Calculated properties

At the PBE0-D3(BJ)//ωB97X-D3(BJ) level, the dissociation of GeOBr into GeBr and O in the gas phase (remark: not checked against measurements) shows a bond dissociation energy at 0 K of 4.01 eV. According to rev-vdW-DF2, an adlayer of CH on Si-terminated NiSi2(111) (1.15 nm² cell) has a work function (0.9 per nm²) of 4.74 eV and a mean Bader charge per adsorbate (0.9 per nm²) of -1.45 e. At the rev-vdW-DF2 level, the band of the antisymmetric Ti-N stretch of NH bonded to three Ti (mixed with the skeletal bend at NH bonded to three Ti; 6 modes per cell) on TiN(111), with a full layer of NH in the places of the next N (cell covering 0.9 square nanometres) (remark: not checked against measurements; an idealized termination; less sure, as it couples to atoms that were held) shows an infrared intensity (per cell, field normal to the surface) of 0.0 km/mol. According to r2SCAN+rVV10, atomic Cl adsorbed on bare Ti(0001) (coverage 0.84 per nm²) (remark: the slab's magnetism is unchecked; the slab's magnetism is probably much exaggerated) has a shortest bond from adsorbate Cl to surface Ti of 2.50 Å. According to CCSD(T)//ωB97X-D3(BJ), the gas-phase dissociative electron attachment e⁻ + MeOCH2CH2OMe → CH3OCH2CH2O⁻ + CH3 (parent molecule: 1,2-dimethoxyethane) (remark: not checked against measurements) has a thermochemical threshold energy at 0 K of 1.59 eV. According to r2SCAN+rVV10, N2O adsorbed on fluorinated α-Al2O3(0001), with 15.3 bridging F per nm² (coverage 0.73 per nm², intact) has a deformation energy of the surface of 0.00 eV, a deformation energy of the adsorbate of 0.00 eV, an interaction energy of the deformed adsorbate and surface of -0.18 eV, a nonlocal dispersion term of the adsorption energy of -0.12 eV, a zero-point energy change on adsorption of 0.01 eV and a highest harmonic wavenumber of the adsorbate of 2343 cm-1. At the PBEsol level, a single W adatom on Mo(110) with Ni in a quarter of its top layer (remark: not checked against measurements; the added element's arrangement is assumed) shows a hopping diffusion barrier in the easiest direction of 1.310 eV and a barrier for exchange with a surface atom of 1.123 eV. According to LAK + a wind-force scattering model, the hop of a single Mg impurity into an adjacent Cu vacancy in Cu (Fm-3m) (hop length 2.53 Å, hop vector (0, 0.5, 0.5) in units of the lattice vectors a, b, c) (remark: the same calculation in r2SCAN missed its lab check; the calculated sign isn't robust) has an electron-wind coefficient K, the wind's effective charge times the resistivity (negative if pushed along the electron flow) (current along the jump) of -18 μΩ cm.